With r²SCAN+U, we obtain for trigonal KNpGeBr6 (space group P-31c) a mean atoms-in-molecules (AIM) basin volume for K of 23.4 Å³, a mean atoms-in-molecules (AIM) basin volume for Np of 22.4 Å³, a mean atoms-in-molecules (AIM) basin volume for Ge of 17.9 Å³ and a mean atoms-in-molecules (AIM) basin volume for Br of 43.1 Å³. With r²SCAN+U shifted to the HSE06 gap, we obtain for monoclinic CrSn(PO4)2 (space group P2_1/m) a n (λ = 589 nm, E at 30° to c) of 1.74, a refractive index n at 28° from [100] (λ = 589 nm) of 1.79 and a refractive index nb at 589 nm of 1.82. Calculations on cubic BaCaZnIn (space group F-43m) with r²SCAN yield a heat of formation of -0.34 eV atom⁻¹. With r²SCAN, we obtain for hexagonal HfNiIr (space group P6_3/mmc) a Vzz(Hf) of 9.75 ×10²¹ V/m², an EFG asymmetry parameter η at the Hf site of 0.00, an abs(CQ) for Hf of 795 MHz, a highest zero-field quadrupole resonance frequency of the Hf nuclei of 170 MHz, a Vzz(Ni) of 3.88 ×10²¹ V/m² and an EFG asymmetry parameter η at the Ni site of 0.00.